According to DD-PBE0, Rb2SbScTe4 [P2/m] has a theoretical band gap Eg of 1.60 eV. According to DFT-r2SCAN, La3NiSn (10-10) [P6_3/mmc] (film 19.2 angstroms in thickness) has a theoretical band gap Eg of 0.00 eV. According to DFT-r2SCAN, GePd4 [Cmmm] has a theoretical band gap Eg of 0.00 eV. According to DFT-HSE06, Ir5Ru4 [I4/mmm] has a theoretical band gap Eg of 0.00 eV. At the rVV10 level, Bi2GeS4 [R-3m] shows a theoretical band gap Eg of 0.64 eV. At the BEEF-vdW level, AgGdMg [P-62m] (remark: not the ground state) shows a theoretical band gap Eg of 0.00 eV. At the DFT-HSE06 level, Ag4Ca5Zn (1 0 1) [P4/mmm] (film 14.3 angstroms in thickness) shows a theoretical band gap Eg of 0.00 eV. At the DFT-HSE06 level, Br4O2PuRb2 [C2/m] shows a theoretical band gap Eg of 2.09 eV.